Simulation summary

Compound	Space group	Case	Method	Remark	Result
NH$_3$ on Br-precovered Mo(110) (6.2 Br/nm²)	-	supercell area of 1.12 nm²	rev-vdW-DF2	-	nearest-neighbour N_ads–Mo_surf distance 2.30 Å; longest intra-adsorbate N-H bond length 1.03 Å
a-SiO$_2$ with a surface OH coverage of 4.1 per nm²	-	reaction O-H* + Ru(EtCp)2 → O-Ru(EtCp)* + EtCpH (Ru(EtCp)2 = bis(ethylcyclopentadienyl)ruthenium) at a full inhibitor layer of CF3COOH (bound by CF3COOH + OH* → C2O2F3* + H2O; 3.4 per nm²), surface cell area 1.45 nm²	ωB97M-V//r2SCAN+rVV10	not checked against measurements; one patch of a glass that a learned potential made; the separated products may be too high; the slab has a lower form	overall energy change of reaction from isolated reactants to isolated products 2.33 eV
bixbyite In2O3	Ia-3	Ni on In's site, charge 0, spin 1/2, on the In site with 6 O at a mean 2.18 Å, about Ci symmetry, nucleus: Ni with 6 O at 1.96 to 2.18 Å, part of the defect and with the most spin	r2SCAN on HSE06 geometries	transition-metal guests' couplings missed their lab check; the orbital term is left out, and may be large	axial nickel-61 hyperfine coupling constant b (convention A∥ = a + 2b) -60.8 MHz
reactant complex of the gas-phase reaction Hf(CH3)2Cp2 + HOSiH2OSiH2OH → Hf(OSiH2OSiH2OH)(CH3)2Cp + CpH	-	singlet; second reactant: a molecular model of a pair of neighbouring silanols; surface modeled: silica	PBE0-D3(BJ)//ωB97X-D3(BJ)	not checked against measurements	enthalpy at 298 K with respect to the infinitely separated reactants -31.7 kJ/mol
NHNH adsorbed on Rh(211)	-	-	detailed balance with unit sticking on rev-vdW-DF2	this method missed its lab check on binding energies	log₁₀ of the desorption rate coefficient in s⁻¹ at 200 °C -9.6; log₁₀ of the desorption rate coefficient in s⁻¹ at 300 °C -4.9; log₁₀ of the desorption rate coefficient in s⁻¹ at 400 °C -1.6
Si(100)-(2×1), with one OH and one H on each dimer, and every OH on the same side of the row	-	band of the Mo-Cl stretch of Cl bonded to Mo (mixed with the skeletal bend at Mo bonded to Cl and three O; one mode per cell) at the reacting site after the step O-H* + MoO2Cl2 → O-MoO2Cl* + HCl, 1.2 nm² cell	rev-vdW-DF2	not checked against measurements; the product may have lower forms	IR intensity per cell from the dynamic dipole normal to the surface 30 km/mol
TaCl5 adsorbed on amorphous HfO2 with 6.7 OH per nm²	-	coverage 0.84 per nm², intact	ωB97M-V//r2SCAN+rVV10	not checked against measurements; one small patch, and a learned potential made the glass; a bond of the surface opens	E$_{slab}$+ads − E$_{slab}$ − E$_{ads}$,free -2.52 eV
single Pt-for-Cu substitution 3.5 Å under the terminating Al plane of θ-CuAl$_2$(001)	-	-	RPBE on rescaled rev-vdW-DF2 geometries	the same calculation in rev-vdW-DF2 missed its lab check on pure metals	Pt_Cu defect formation energy with chemical potentials from solid Pt and solid Cu -1.86 eV